compound, space group, case, theory, result
Pb2ZrTiO6, R3m, -2% uniaxial strain along [0001], DFT (PBEsol), mean electron mass 1.17 electron masses
MgHgSe2, R3m, on the lattice of MgHgS2, GLLB-SC, calculated band gap 1.4 eV